Simulation summary

Compound; Symmetry; Case; Functional; Remark; Energy of formation [eV]
Ca2Pd3Ag; P63/mmc; Vac_Pd^{×}, 36-atom simulation cell, with respect to the elemental phases; r²SCAN; -; 1.88
CaCu6Sb4; P3; Vac_Sb^{×} (7-fold site), 33-atom simulation cell, with respect to the elemental phases; PET-MAD-S 1.6 (machine-learned potential); -; 0.96
Ag2SnGeTe4; Fmm2; H_i^{×}, 32-atom simulation cell, with respect to the elemental phases; PET-OMAD-S (machine-learned potential); doubtful: it relaxed to a cell whose proportions differ from the given one's by over 8%; 0.43
ScRhCuSi2; I-4m2; Si_Cu^{×}, 25-atom simulation cell, with respect to the elemental phases; r2SCAN+rVV10; -; 0.26
Ta3WCu4Al4; Cm; Cu_Al^{×} (next to 2 Al, 4 Cu and 6 Ta), 36-atom simulation cell, with respect to the elemental phases; PET-MAD-S 1.6 (machine-learned potential); -; 0.93
LiSn2BiSe4; P2/m; neutral Bi-on-Sn antisite (site 1 of 2), 32-atom cell, from the pure elements; r²SCAN; -; 0.54
InGa3Al4P8; R3m; Vac_P^{×} (site 8 of 8), 48-atom simulation cell, with respect to the elemental phases; HSE; doubtful: it includes the strain energy of another functional's geometry; 2.53
Sn8Ge2S9Se; P1; neutral S-on-Sn antisite (site 5 of 8), 40-atom cell, from the pure elements; GGA-PBEsol; -; 1.84
Ba4RhO6; I4/mmm; Vac_O^{×} (next to 2 Rh), 33-atom simulation cell, with respect to the elemental phases; GGA-PBEsol; -; 2.69
PdAgCu4Sn2; Pm; neutral Sn-on-Pd antisite, 32-atom cell, from the pure elements; r²SCAN; -; 2.29
Zr2SnS6; P-3m1; Sn_i^{×}, 36-atom simulation cell, with respect to the elemental phases; r2SCAN+rVV10+SOC; -; 1.15
Hf5Ga2N3; R-3m; Vac_Ga^{×}, 40-atom simulation cell, with respect to the elemental phases; MACE-MPA-0 (machine-learned potential); -; 2.07